DFT results

dissociation of CF2Br2 into CF2Br and Br in the gas phase by B2GP-PLYP-D3(BJ)//ωB97X-D3(BJ) (remark: not checked against measurements) => BDE at 0 K 2.64 eV
Rh_W in free-standing monolayer 2H-WSe2 by dielectric-dependent range-separated hybrid r2SCAN (remark: such values missed their lab check) => (2+/+) charge transition level above the VBM -0.02 eV, (2+/+) charge transition level below the CBM 2.60 eV, (+2/+1) transition level referenced to vacuum -5.79 eV, (+/0) charge transition level above the VBM 0.85 eV, (+/0) charge transition level below the CBM 1.73 eV, (+1/0) transition level referenced to vacuum -4.92 eV
zinc-blende SiGe, Ta_Si, atomically ordered alloy, global-minimum geometry for each charge state q by r²SCAN (remark: not checked against measurements) => lowest eigenvalue of the elastic dipole tensor in charge state +1, with the Fermi level at the VBM (positive for lattice expansion) -10.7 eV, intermediate principal double-force moment of the defect (elastic dipole, positive = expansive), charge +1, Fermi level at the top of the valence band -0.1 eV, P1 in the +1 charge state for EF = Ev (elastic dipole principal values ordered P1 ≥ P2 ≥ P3, positive for dilatation of the crystal) 7.4 eV
gas-phase abstraction MoH2Cp2 + O → MoHCp2 + OH by transition-state theory with Eckart tunneling on r2SCAN-D4//ωB97X-D3(BJ) (remark: not checked against measurements; in ωB97M-V at 300 °C it's limited by collisions, so only an upper bound; overstated, as the saddle lies below the reactants; the pair may be trapped as a complex) => log₁₀ of the second-order rate constant (cm³ molecule⁻¹ s⁻¹) in the infinite-pressure limit at 100 °C -9.2, log₁₀ of the second-order rate constant (cm³ molecule⁻¹ s⁻¹) in the infinite-pressure limit at 200 °C -9.2, log₁₀ of the second-order rate constant (cm³ molecule⁻¹ s⁻¹) in the infinite-pressure limit at 300 °C -9.2, log₁₀ of the second-order rate constant (cm³ molecule⁻¹ s⁻¹) in the infinite-pressure limit at 400 °C -9.1
Rh thermal ALD on the Rh(111) surface with Rh(acac)3 as the precursor and H2O2 as the co-reactant, doses: 10 Pa for 2 s then 100 Pa for 10 s, with 5 s purges, acac: acetylacetonate by a mean-field microkinetic model on optB88-vdW//rev-vdW-DF2 (worse than guessing on published processes) (remark: this model missed its lab check; the model has no sink for the precursor's carbon, so any that stays limits growth; no growth of Rh, with solid C favoured; that may be false, as this functional puts deposition too far uphill) => net number of Rh atoms deposited per unit area per cycle at 100 °C 0.00 atoms/nm²
gaseous Ge(vinyl)4, name: tetravinylgermane by ωB97M-V//ωB97X-D3(BJ) => proportion of C 2p character in the vertically ionised molecular orbital 83 %, proportion of H 1s character in the vertically ionised molecular orbital 7 %, proportion of Ge 4p character in the vertically ionised molecular orbital 6 %, r_rms (ionized orbital, vertical ionization) 2.5 Å
Ge2O≡Si• center near the interface of HfO2/SiO2 with Si0.75Ge0.25(001) coherently strained to Si, 0.4 Å into the Si0.75Ge0.25 from interface 4, the lower (001) face of Si0.75Ge0.25 against SiO2, total charge 0, reaction: among the atoms of Si-H + HCl, a step that breaks Si-H, O-H and Hf-Cl and forms Si-Cl and H-H by HSE06 + transition-state theory with a kT/h prefactor (remark: one path at one site in one model; a more direct path may be much lower; the products have a lower arrangement; not checked against measurements) => log10(k_rev/s⁻¹) with zero-point energy correction at 125 °C -0.8, log10(k_rev/s⁻¹) with zero-point energy correction at 400 °C 5.0
Pt2Si in I4/mmm, Pt on Si's site paired with one Si vacancy by r²SCAN (remark: not checked against measurements; a lower path may exist) => migration volume in the basal plane 3.6 Å³, effective attempt frequency from the Vineyard formula, within the basal plane 180 THz, magnitude of the imaginary frequency at the saddle point for basal-plane migration 3.3 THz
bare Ru(0001) slab, reaction RuO4 → RuO3* + O* at a full inhibitor layer of pyridine (bound by pyridine → pyridine*; 2.5 per nm²), less one molecule per cell,, in-plane cell area 1.57 nm² by optB88-vdW//r2SCAN+rVV10 (remark: not checked against measurements; from a constrained structure, not a true saddle; its electronic state is in doubt) => apparent barrier (transition state vs. separated reactants) -4.90 eV, ΔETS, inhibited minus uninhibited surface, each at its best site -0.34 eV
amorphous HfO2 with 6.7 OH per nm², reaction O-[C4H12NSi]* + HfI4 → O-HfI3* + [C4H12NSi]I at a full inhibitor layer of bis(dimethylamino)dimethylsilane (bound by SiMe2(NMe2)2 + H* → SiC4H12N* + C2H7N; 1.7 per nm²), 1.19 nm² cell by HSE06-D3(BJ)//r2SCAN+rVV10 (remark: not checked against measurements; an unconfirmed saddle; one patch of a glass that a learned potential made) => apparent barrier (transition state vs. separated reactants) 0.87 eV, reaction barrier from the adsorbed state 1.85 eV
gas-phase dissociative electron attachment e⁻ + GaMe3(C2H4) → GaMe3⁻ + C2H4 by PBE0-D3(BJ)//ωB97X-D3(BJ) (remark: not checked against measurements) => thermodynamic threshold energy at 0 K 0.35 eV
aqueous cleavage of the Si-O bond of Si(OH)3-OAl(OH)3⁻ (a cluster model of a silicate of Al) by HF, 1 M etchant, 3 more waters treated explicitly, associative channel by LC-ωPBE-D3(BJ)/SMD//B3LYP-D4 (remark: this method missed its lab check; the metal has fewer neighbors than in many solids, so may react far more easily than its film; the metal may hold too few waters; forms with a further bridge, which can be much lower, were left out) => overall free-energy barrier ΔG‡ (25 °C, largest climb from the reactants or any earlier minimum) 59.9 kJ/mol, common logarithm of the transition-state theory (TST) rate per bond per second in 1 molar etchant at 25 °C 2.3
amorphous phase of In-Ga-Zn-O with 3:1:1 cation stoichiometry, O atom (of those within 4 Å) whose 1s level changes most at an O vacancy holding one H (charge +1) by r2SCAN ΔSCF (remark: not checked against measurements; a learned potential made the glass; some sites include a lasting rearrangement of the glass) => 1σ spread of the O 1s core-level binding-energy shift over 12 sites 0.42 eV
reaction SiHClBrI(g) + e⁻ → SiHClBr⁺(g) + I(g) + 2e⁻ by B2GP-PLYP-D3(BJ)//ωB97X-D3(BJ) (remark: not checked against measurements) => thermodynamic threshold energy at 0 K 10.75 eV
reaction Ti(Cp)* + H* → Ti* + CpH* on Si-terminated C49-TiSi2(021) (axes a < c < b) by optB88-vdW//rev-vdW-DF2 (remark: this method puts whole depositions too far uphill) => reaction energy relative to isolated adsorbed species, without coadsorbate interactions 1.91 eV
amorphous SiO2 surface with an OH density of 4.1 nm⁻², reaction OH* + BuSH → SBu* + H2O (BuSH = butanethiol), at a gas pressure of 10 Pa, in a 1.45 nm² simulation cell by transition-state theory on optB88-vdW//r2SCAN+rVV10 (remark: r2SCAN+rVV10 missed its lab check on sticking probabilities; one patch of a glass that a learned potential made; the slab has a lower form) => log₁₀ of the net reaction rate per surface site (s⁻¹) at 150 °C, side reactions ignored -7.2, log₁₀ of the net reaction rate per surface site (s⁻¹) at 250 °C, side reactions ignored -6.1, log₁₀ of the net reaction rate per surface site (s⁻¹) at 350 °C, side reactions ignored -5.3, log₁₀ of the net reaction rate per surface site (s⁻¹) at 450 °C, side reactions ignored -4.7
bimolecular oxidative-addition reaction between PtCl2(CO)(g) and NH3(g) producing PtH(NH2)Cl2(CO)(g) by PBE0-D3(BJ)//ωB97X-D3(BJ) (remark: the same calculation in ωB97M-V missed its lab check on activation energies) => enthalpy of the singlet transition state relative to the separated reactants at 298 K 40.8 kJ/mol
diamond cubic Si in Fd-3m, Au on Si's site, charge +1, spin 1, about Cs symmetry, nucleus: Si with 4 Si at 2.35 to 2.36 Å, 5.91 Å from the atom with the most spin, mean of 3 alike by HSE (remark: the ground state is unsure) => site spin magnetisation (Voronoi-cell integration) 0.032 electrons, integrated s spin density inside the atomic PAW sphere 0.002 electrons, p contribution to the site's PAW-sphere spin magnetisation 0.013 electrons, d-orbital spin population in the atom's PAW sphere 0.001 electrons
brookite TiO2 with 4 In for Ti and 2 O vacancies in 8 formula units, stress-free, lowest-energy arrangement identified by r2SCAN+rVV10 (remark: this method missed its lab check; the rutile cell is probably only metastable; the brookite cell is probably only metastable; the brookite cell is partly reconstructed; these methods wrongly put other TiO2 phases below rutile; the brookite cell's phonons weren't tested) => total energy with respect to the rutile phase -162.8 meV per formula unit
an isolated pair of neutral B and V atoms, lowest electronic state found, spin-unrestricted by scalar-relativistic CCSD(T) (remark: unlike r2SCAN's) => N↑ − N↓ at 0.125 Å separation 2, N↑ − N↓ at 0.15 Å separation 2, N↑ − N↓ at 0.2 Å separation 2, N↑ − N↓ at 0.25 Å separation 2, N↑ − N↓ at 0.3 Å separation 2, N↑ − N↓ at 0.35 Å separation 2
cubic yttrium oxide, interstitial B diffusion, path: the lowest for long-range travel, charge +3 by r²SCAN (remark: a rival form or path lies close; not checked against measurements) => minimum eigenvalue of ΔPij = Pij(saddle) − ⟨Pij(ground state)⟩, averaged over orientations, P being the elastic dipole tensor (positive for expansion) -10.9 eV, middle principal value of the elastic dipole difference between the transition state and the orientational average of the ground state, positive for expansion 0.1 eV, largest principal value of the saddle-point elastic dipole tensor relative to the orientationally averaged ground-state dipole tensor (positive for lattice expansion) 1.5 eV
O2 adsorbed on Cu(111) by rev-vdW-DF2 => vibrational zero-point energy change accompanying adsorption 0.03 eV, q_ads (Bader) -1.06 e, work function change upon adsorption at one adsorbate per 0.9 nm² 0.40 eV, largest harmonic frequency of the adsorbed species 617 cm-1
the gas-phase dissociative ionization e⁻ + RuOBr → RuO⁺ + Br + 2 e⁻ by B2GP-PLYP-D3(BJ)//ωB97X-D3(BJ) (remark: not checked against measurements; a ground state's spin is unsure) => thermodynamic threshold energy at 0 K 11.54 eV
Al7GaN8 in Cm, Ti_Ga, chemically ordered alloy by r2SCAN with HSE06 band edges (remark: less sure for a partly filled d or f shell; the host's gap may be too narrow; this method missed its lab check) => (+/0) charge transition level above the VBM 3.85 eV, (+/0) charge transition level below the CBM 1.38 eV, (0/−) charge transition level above the VBM 4.98 eV, (0/−) charge transition level below the CBM 0.25 eV
tetragonal lead titanate, P_Pb by r²SCAN => shortest P–O bond length, q = +3 1.45 Å, phosphorus displacement from the lattice site in the +3 charge state 1.02 Å, shortest P–O bond length, q = +1 1.66 Å, phosphorus displacement from the lattice site in the +1 charge state 0.89 Å, shortest P–O bond length, q = 0 1.66 Å, phosphorus displacement from the lattice site in the 0 charge state 0.89 Å
CuAu-type GaInAs2, interstitial Hf diffusion, an ordered alloy, path: the lowest for long-range travel within one plane, charge +2 by HSE (remark: a rival form or path lies close; not checked against measurements) => migration volume (positive if pressure raises the barrier) -8.0 Å³, ∂Em/∂ε_biax in the (001) plane, tensile strain positive 56 meV/%, minimum strain derivative of the migration barrier over orientations, for tensile strain under uniaxial stress along [100] of the tetragonal cell 14 meV/%, largest (most positive) strain coefficient of the migration barrier over all orientations, uniaxial tension along tetragonal [100] 41 meV/%
dissociative electron capture by gaseous Fe(C2H4)(CO)3 to form the Fe(C2H4)(CO)2⁻ anion and neutral CO by PBE0-D3(BJ)//ωB97X-D3(BJ) (remark: not checked against measurements; a ground state's spin is unsure) => thermodynamic threshold energy at 0 K -0.29 eV
amorphous-phase Ta2O5, reaction Ta-O + NH3 → Ta-NH2 + H-O of one molecule with one Ta-O bond, a single typical 2.02 Å bond between the attacked Ta (bound to 6 O) and the leaving O (bound to 2 Ta, bond angle 167°) by r2SCAN on r2SCAN+rVV10 geometries (remark: barely checked against measurements; a learned potential made the glass; other bonds change too; probably about 0.2 eV too low, to judge by coupled cluster on molecules; the search is unsure in glasses with a metal; includes the molecule's move from another atom, where it may react more easily; the attacked bond doesn't fully break; a higher saddle may lie on the way) => reaction barrier measured from the molecule's most stable state beside the bond 2.67 eV
second intermediate in the aqueous cleavage of the Si-O bond of Si(OSiH3)2(OH)-OSiH3 (a cluster model of SiO2) by two HF, 3 further explicit waters, etchant at 1 mol/L, its parts already together, associative path; at this point: adduct by ωB97M-V/SMD//B3LYP-D4 => Wiberg bond order (WBO) of the silicon–oxygen bond to the leaving group 0.32, central Si atomic charge (IAO) 1.93 e, IAO atomic charge on the departing O atom -0.85 e, Si-F WBO (newly formed bond) 0.54
wurtzite-phase ZnO, biaxially strained (-2%) (0001) film, coherent polarization reversal through the layered hexagonal phase by HSE06 on r2SCAN+rVV10 geometries (remark: not checked against measurements) => ferroelectric switching energy barrier 411.2 meV per formula unit
hybrid organosilica glass (SiCOH) with CH2 substituted for one in four bridging oxygens (simulation cell Si32C16O48H32), one HCl molecule, bottleneck of one cell, ring = 9 Si + 3 C + 6 O, d(bottleneck center–nearest atom) = 0.81 Å in the unperturbed host, guest–host d_min = 1.61 Å for H···O by transition-state theory on r2SCAN+rVV10 (remark: not checked against measurements; the glass is a bond-switching model; the top is approximate, as no saddle converged; uncertain by an order of magnitude or more; a real film may be far more permeable) => common logarithm of that cell's permeation coefficient in mol/(m s Pa) for a dilute gas at 200 °C -27.4, common logarithm of that cell's permeation coefficient in mol/(m s Pa) for a dilute gas at 400 °C -23.9
Mo(110) (clean surface), O atom (in CO; bonded to C, and to 2 Mo of the surface; one of 2 alike) of the adsorbed product of the step Co(C5H5)(CO)* → Co(C5H5)* + CO* (earlier: CoCp(CO)2 dissociates at its bond to CO), adsorbed at an areal density of 0.89/nm² by PBEsol ΔSCF on r2SCAN+rVV10 geometries (remark: its lab check passed, but had no case like this; the product may have lower forms) => EB(O 1s) (EF = 0, calibrated to one experimental line) 531.79 eV